First-principles data

| compound | space group | case | functional | result | expt. |
|---|---|---|---|---|---|
| ZnHg$_{2}$S$_{3}$ | Cmc2$_{1}$, No. 36 | - | r2SCAN meta-GGA | highest thickness-shear piezoelectric coupling K² 4.1 %; thin-film piezo coefficient e31f (max.) 0.58 C m⁻²; maximum energy harvesting figure of merit 2.3 GPa | - |
| TiCa$_{2}$O$_{4}$ | I4/mmm, No. 139 | valence-band holes | HSE06 with spin–orbit coupling | Seebeck coefficient at 900 K and a carrier concentration of 1e+18 cm⁻³ 772 μV/K; Seebeck coefficient at 900 K and a carrier concentration of 1e+19 cm⁻³ 574 μV/K; Seebeck coefficient at 900 K and a carrier concentration of 1e+20 cm⁻³ 377 μV/K; Seebeck coefficient at 900 K and a carrier concentration of 1e+21 cm⁻³ 190 μV/K | - |
| Rb$_{2}$Se$_{2}$O$_{7}$ | C2/c, No. 15 | - | r2SCAN meta-GGA | formation energy relative to the convex hull 0.0 meV per atom; cohesive energy 3.61 eV atom⁻¹; D$_{calc}$ 3.66 g/cm³ | - |
| PbHgNa$_{2}$ | F$\bar{4}$3m, No. 216 | valence-band holes | HSE06 with spin–orbit coupling | Seebeck coefficient at 600 K and a carrier concentration of 1e+18 cm⁻³ -47 μV/K; Seebeck coefficient at 600 K and a carrier concentration of 1e+19 cm⁻³ -47 μV/K; Seebeck coefficient at 600 K and a carrier concentration of 1e+20 cm⁻³ -42 μV/K; Seebeck coefficient at 600 K and a carrier concentration of 1e+21 cm⁻³ 24 μV/K | - |
| PbRb$_{4}$Br$_{6}$ | R$\bar{3}$c, No. 167 | - | r2SCAN+rVV10 | root-mean-square displacement of Rb along one axis at 298 K 0.179 Å; root-mean-square displacement of Pb along one axis at 298 K 0.138 Å; root-mean-square displacement of Br along one axis at 298 K 0.172 Å | - |
| TiLa$_{2}$BaN$_{4}$ | Cmcm, No. 63 | free carriers (electrons) | HSE06 with spin–orbit coupling | Seebeck coefficient at 900 K and a carrier concentration of 1e+18 cm⁻³ -649 μV/K; Seebeck coefficient at 900 K and a carrier concentration of 1e+19 cm⁻³ -451 μV/K; Seebeck coefficient at 900 K and a carrier concentration of 1e+20 cm⁻³ -258 μV/K; Seebeck coefficient at 900 K and a carrier concentration of 1e+21 cm⁻³ -89 μV/K | - |
| BaSrMgSi2O7 | P21 | - | r2SCAN meta-GGA | elastic constant C$_{44}$ 55.2 GPa; elastic constant C$_{55}$ 46.1 GPa; elastic constant C$_{66}$ 42.1 GPa; elastic constant C$_{15}$ -2.4 GPa; elastic constant C$_{25}$ 1.6 GPa; elastic constant C$_{35}$ -2.9 GPa | - |
| Ba$_{2}$GeSi$_{3}$O$_{10}$ | P2$_{1}$, No. 4 | - | r2SCAN meta-GGA | elastic constant C$_{11}$ 78.0 GPa; elastic constant C$_{12}$ 38.7 GPa; elastic constant C$_{13}$ 21.2 GPa; elastic constant C$_{22}$ 100 GPa; elastic constant C$_{23}$ 35.7 GPa; elastic constant C$_{33}$ 137 GPa | - |
| InCuLa$_{2}$S$_{5}$ | Pnma, No. 62 | - | r2SCAN meta-GGA | root mean square displacement (RMSD) of In along the crystallographic a axis at 298 K 0.091 Å; u$_{rms}$(In) along b at 298 K 0.097 Å; u$_{rms}$ of In along c at 298 K 0.106 Å; root mean square displacement (RMSD) of S along the crystallographic a axis at 298 K 0.091 Å; u$_{rms}$(S) along b at 298 K 0.088 Å; u$_{rms}$ of S along c at 298 K 0.093 Å | - |
| neodymium lithium tetraphosphate | C2/c, No. 15 | - | r2SCAN meta-GGA | Li-projected mean phonon frequency 401 cm⁻¹; Nd-projected mean phonon frequency 138 cm⁻¹; P-projected mean phonon frequency 643 cm⁻¹; O-projected mean phonon frequency 531 cm⁻¹ | - |
| zinc blende indium mononitride | - | - | HSE06 hybrid DFT | high-frequency dielectric constant 7.97; refractive index (RI) 2.82; Δn 0.000; sub-bandgap reflectance 0.227; high-frequency polarizability α$_{∞}$ 5.21 Å³ per formula unit | InN (wurtzite, P63mc): refractive index = 2.56 (at 589 nm); InN (zincblende, F-43m): electronic permittivity = 6.64 (film, 3.8e+19 carriers per cm³, 298 K, n-type, degenerate, spectroscopic ellipsometry) |
| α-BP$_{3}$N$_{6}$ | - | - | HSE06 hybrid DFT | high-frequency dielectric constant 4.16; refractive index (RI) 2.04; Δn 0.064; sub-bandgap reflectance 0.117; high-frequency polarizability α$_{∞}$ 11.7 Å³ per formula unit | - |